Computed values

* InAlPAs (space group Pmm2, orthorhombic): GGA-PBEsol longest center-to-vertex distance in the Al coordination polyhedron 2.459 angstrom